α-quartz SiO2 (space group P3221), Al on Si's site next to C on Si's site, charge 0, spin 1/2, about C1 symmetry, nucleus: O with 1 Si at 1.66 Å, with the most spin | HSE06 | Fermi contact hyperfine coupling a_iso of ¹⁷O: -39.0 MHz | A_dip(¹⁷O) (A∥ = A_iso + 2A_dip): -135 MHz | nuclear quadrupole coupling constant of ¹⁷O: -15.7 MHz | electric field gradient asymmetry parameter: 0.46 | Voronoi atomic spin population ρ: 0.929 electrons | integrated s spin density inside the atomic PAW sphere: 0.012 electrons
IGZO (space group P2/m), substitutional Ag impurity at the Ga site, Ga and Zn ordered in rows, charge +1, spin 1/2, about Cs symmetry, nucleus: O with 2 Ga at 1.89 to 1.91 Å and 1 Zn at 2.02 Å, 2.62 Å from the atom with the most spin, mean of 2 alike | DD-PBE0 on HSE06 geometries | Fermi contact hyperfine coupling a_iso of ¹⁷O: -3.36 MHz | A_dip(¹⁷O) (A∥ = A_iso + 2A_dip): -5.64 MHz | nuclear quadrupole coupling constant of ¹⁷O: 4.81 MHz | Voronoi atomic spin population ρ: 0.029 electrons